DFT results

Calculations on W2B (I4/mcm, #140) with r2SCAN yield a modulus of elasticity in shear of 168 GPa and a Young's modulus of elasticity of 435 GPa. With r²SCAN+U, we obtain for double perovskite Ba2MnMoO6 a modulus of elasticity in shear of 68 GPa and a Young's modulus of elasticity of 175 GPa.